Pt$_{3}$S$_{4}$Se$_{4}$Sn in P2/m, neutral sulfur on the platinum site (SPt) (site 3 of 3), pure-element reservoirs, 24-atom supercell by SevenNet-l3i5 (machine-learned potential) (remark: doubtful: it includes the strain energy of another functional's geometry) => formation energy 2.79 eV